DFT results

r²SCAN gives tetragonal Sr2ZrSi2O8 [P4bm] (remark: doubtful: it includes the strain energy of another functional's geometry) a formation energy from the elements of -3.31 eV per atom.
MACE-MPA-0 (machine-learned potential) predicts that Cd4SeTe3 [P4/mmm] has a formation energy from the elements of -0.34 eV per atom.
MACE-MPA-0 (machine-learned potential) gives hexagonal SnGe [P63mc] a formation energy from the elements of 0.01 eV per atom.
optB88-vdW gives ThSbTe [P4/nmm] (remark: doubtful: it includes the strain energy of another functional's geometry) a formation energy from the elements of -1.07 eV per atom.
GGA-PBEsol gives monoclinic InGa2Al3Sb6 [Pm] a formation energy from the elements of -0.10 eV per atom.
MACE-MPA-0 (machine-learned potential) predicts that orthorhombic Hf2Ni2GeSi [Pmn21] has a formation energy from the elements of -0.82 eV per atom.
MACE-MPA-0 (machine-learned potential) predicts that rhombohedral ScGaO3 [R-3] has a formation energy from the elements of -2.80 eV per atom.
vdW-DF2 predicts that Lu3ScAg4 [Im-3m] (remark: doubtful: it includes the strain energy of another functional's geometry) has a formation energy from the elements of -0.28 eV per atom.
LDA gives hexagonal Ni3AlBi [P-6m2] a formation energy from the elements of 0.05 eV per atom.
GGA-PBEsol predicts that TiNbCo4Al2 [Pmm2] has a formation energy from the elements of -0.28 eV per atom.
r²SCAN predicts that trigonal TaMoW2CN3 [P3m1] (remark: doubtful: it includes the strain energy of another functional's geometry) has a formation energy from the elements of -0.51 eV per atom.
PET-MAD-S 1.6 (machine-learned potential) predicts that monoclinic Ag2CuSn [Pm] has a formation energy from the elements of 0.08 eV per atom.